Th₂CAs [Fd3̄m, #227]; r2SCAN+rVV10; incompressibility: 129 GPa